DFT results

crystal; system; theory; remark; result
NbOI2-type TiOBr2 monolayer; in a form with the cell's two metals shifted opposite ways, on the polar form's lattice; r²SCAN+rVV10; not checked against measurements; E_tot − E_tot(polar) 1.91 meV per 8-atom cell
1L NbOClBr (NbOI2 prototype) with alternating Cl and Br bridges and Cl-bridged metal dimers; lowest form kept from a search in a 1×2 cell, on the polar form's lattice, space group Pm; r²SCAN+rVV10; "not checked against measurements; only roughly relaxed, and may have returned to the polar or another known form"; "E_tot − E_tot(polar) 4 meV per 8-atom cell; size of the electrostatic potential jump across it 0.00 V; geometric thickness (between the outermost planes of atomic centers) 3.91 Å"
NbOI2-type TiOI2 monolayer; in a form with the cell's two metals shifted opposite ways, on its own relaxed lattice; DFT-PBEsol; "not checked against measurements; rough, as the gap is nearly or fully closed; the gap closes away from the polar form, so it's sensitive to the k-mesh"; E_tot − E_tot(polar) 5.67 meV per 8-atom cell